r2SCAN+U run on Rb2CrBr4 (space group P4/mmm) finished: largest atomic moment = 3.53 μB, magnetisation = 0.00 T, lead of parallel spins over the best other order = -9 meV per magnetic atom
r2SCAN run on ullmannite-type BiIrTe finished: formation energy = -0.29 eV/atom